(101) surface of α-cristobalite SiO<sub>2</sub> with a single-silanol density of 4.9 nm⁻², C atom (in C5H13OSi; bonded to 3 H and Si; one of 2 alike) of the adsorbed product of the step O-SiMe2(NMe2)* + iPrOH → O-SiMe2(OiPr)* + HNMe2 (earlier: SiMe2(NMe2)2 binds at O-H and loses NMe2 as HNMe2), coverage 0.61 × 10¹⁴ cm⁻² by r2SCAN on r2SCAN+rVV10 geometries (remark: the product may have lower forms) => Bader charge of C (ground state) -0.80 e, Bader charge of C (with the core hole, counting its charge) -1.42 e, adsorbate's gain of Bader electrons with the core hole (which overstates the charge transfer) 0.07, range of the initial-state C 1s shifts over the like atoms (highest less lowest) 0.15 eV